Simulation summary

At the the free ion's multiplets level, Eu2PO3N (C2/m) shows a free f ion's effective moment at 300 K of 7.9 μB. At the the free ion's multiplets level, CaSm3C (R3m) shows a free f ion's effective moment at 300 K of 1.6 μB. According to the free ion's multiplets, monoclinic BaEu2HfO6 (C2/m, #12) has a free f ion's effective moment at 300 K of 3.1 μB. According to the free ion's multiplets, xenotime-type AsEuO4 has a free f ion's effective moment at 300 K of 3.1 μB.